Within DFT-LDA, a Zn substitutional on Ga (site 2 of 2) in gallium aluminum phosphide (Ga3Al5P8) (space group Amm2, no. 38) (1 in 6) (remark: doubtful: it includes the strain energy of another functional's geometry) is found to have an energy of substitution of 1.09 eV.
Within PET-OMat-S (machine-learned potential), a Sc substitutional on Ta in barium lanthanum tantalum oxide (Ba2LaTaO6) (space group R-3, no. 148) (1 in 4) is found to have an energy of substitution of 3.85 eV.
Within GGA-PBEsol, I substituting for S in Cu2ZnSnS4 (space group I-4) (1 in 16) is found to have an energy of substitution of 1.05 eV.
Within SOGGA, a N substitutional on O in LiFeC2O6 (space group R-3, no. 148) (1 in 24) (remark: not the ground state; doubtful: it includes the strain energy of another functional's geometry) is found to have an energy of substitution of 3.70 eV.
Within HSE, a Ge substitutional on Al (5-fold site) in CaZn2Al2 intermetallic (space group Cmme, no. 67) (1 in 12) is found to have an energy of substitution of -0.56 eV.
Within AM05, an In substitutional on Zn in anti-bixbyite Zn3N2 (1 in 24) (remark: doubtful: it includes the strain energy of another functional's geometry) is found to have an energy of substitution of 1.39 eV.
Within MACE-MPA-0 (machine-learned potential), a Zn substitutional on Ga in calcium rhodium gallium silicide (CaRh2GaSi) (space group P4/nmm, no. 129) (1 in 6) is found to have an energy of substitution of 0.48 eV.
An As substitutional on Ge in Ru4GeSi3 (space group P4/mmm, no. 123) (1 in 4) was studied in r²SCAN, where its energy of substitution equals 0.75 eV.
A Mo substitutional on Zn (site 2 of 4) in 8H-ZnS (1 in 24) was studied in BEEF-vdW (remark: doubtful: it includes the strain energy of another functional's geometry), where its energy of substitution equals 3.46 eV.
Within GGA-PBEsol, Br substituting for As in chalcopyrite ZnSiAs2 (space group I-42d) (1 in 16) is found to have an energy of substitution of 1.25 eV.
S substituting for Te (site 1 of 2) in Be4SeTe3 (space group P-4m2) (1 in 24) was studied in MS1 (remark: doubtful: it includes the strain energy of another functional's geometry), where its energy of substitution equals -1.04 eV.
Within HSE, a Ge substitutional on Si in stannite-type Cu2HgSiTe4 (1 in 5) is found to have an energy of substitution of 0.06 eV.
Within r²SCAN, As substituting for Si in BaCuAlSi2 (space group I-4m2) (1 in 10) is found to have an energy of substitution of -0.62 eV.
Within r²SCAN+D4, a P substitutional on S (site 3 of 5) in Mg4Zn4S5Te3 (space group P3m1, no. 156) (1 in 15) is found to have an energy of substitution of 2.20 eV.
An O substitutional on N in OsCd2C6N6 (space group P-31m, no. 162) (1 in 18) was studied in mBEEF (remark: doubtful: it includes the strain energy of another functional's geometry), where its energy of substitution equals -0.23 eV.
Within GAM, Bi substituting for Pb (site 3 of 4) in Pb4SnSe2Te3 (space group Fmm2) (1 in 12) (remark: doubtful) is found to have an energy of substitution of 1.11 eV.